First-principles data

With r2SCAN+rVV10, we obtain for a free-standing (101) slab of tetragonal (P42/nmc) Hf0.5Zr0.5O2 with 6 cation layers (indexed on a 3.6 × 3.6 × 5.2 Å cell, Hf and Zr in alternate planes, with 2 H2O taken up on each face, doped with 2 Y for Hf and 1 O vacancy per 45 Å² cell, dopants in the outermost cation layer at the face with the higher vacuum level before doping) (remark: not checked against measurements) a ⟨ECoN⟩ of Y of 6.8, an average bond length d_avg at the Y site of 2.303 Å, a mean Bader charge q_B of yttrium of 2.26 e, an Y–Y NN distance of 3.56 Å, a minimum distance r_min from Y to the O vacancy site of 2.03 Å and an average change in host bond vectors far from the dopant sites of 0.01 Å.

Calculations on anatase TiO2 (101) (bulk I41/amd, free-standing slab, 6 cation layers) (unpassivated slab, 2×1 in-plane supercell, 2 Y in place of Ti and 1 missing O per 39 Å², dopants in the second cation plane) with r2SCAN+rVV10 (remark: not checked against measurements) yield a ⟨ECoN⟩ of Y of 5.55, an average bond length d_avg at the Y site of 2.255 Å, a mean Bader charge q_B of yttrium of 2.26 e, an Y–Y NN distance of 3.49 Å, a minimum distance r_min from Y to the O vacancy site of 0.74 Å and an average change in host bond vectors far from the dopant sites of 0.04 Å.

With r2SCAN+rVV10, we obtain for an unsupported 6-cation-layer slab model of the (111) surface of cubic fluorite CeO2 (Fm-3m) (1×2 supercell, non-passivated, 2 Y_Ce and 1 V_O in each 102 Å² cell, dopants placed in the outermost cation layer) (remark: not checked against measurements) a ⟨ECoN⟩ of Y of 5.85, an average bond length d_avg at the Y site of 2.277 Å, a mean Bader charge q_B of yttrium of 2.21 e, an Y–Y NN distance of 4.19 Å, a minimum distance r_min from Y to the O vacancy site of 2.57 Å and an average change in host bond vectors far from the dopant sites of 0.00 Å.

With r2SCAN+rVV10, we obtain for a substrate-free ZrO2 film with a thickness of 6 cation layers, cut parallel to the (111) plane of the polar Pca21 crystal (c as the polar axis, (1×2) cell, adsorbates: 2 OH⁻ (positive face) and 2 H⁺ (negative face), defects per 92 Å² cell: 2 Y_Zr and 1 V_O, dopant site: outermost cation layer at the positive polar face) (remark: not checked against measurements) a ⟨ECoN⟩ of Y of 5.95, an average bond length d_avg at the Y site of 2.311 Å, a mean Bader charge q_B of yttrium of 2.27 e, an Y–Y NN distance of 7.28 Å, a minimum distance r_min from Y to the O vacancy site of 3.68 Å and an average change in host bond vectors far from the dopant sites of 0.00 Å.